Task: estimate the r²SCAN+rVV10 result for tetragonal MgBeSe$_2$ in P$\bar{4}$m2 (temperature: 300).
Answer: r2SCAN BTE lattice thermal conductivity along c at 300 K 20.55 W/(m·K)